DFT results

Within HSE06 on r2SCAN geometries, an In atom (bonded to 5 O; 3.63 Å from the defect) at an O vacancy holding one H (charge -1; as H on metal; the missing O was bonded to 3 In; nearest metals In at 2.0 Å, In at 2.6 Å, In at 2.9 Å, Zn at 3.1 Å and In at 3.6 Å) in InGaZnO4 (amorphous, low density, 4.75 g/cm³) (remark: such values missed their lab check, which had only other elements; a learned potential made the glass; metals trap two of the electrons, and in HSE06 such forms are almost never as stable as charge +1) is found to have an indium-115 quadrupolar coupling C_Q of 361 MHz.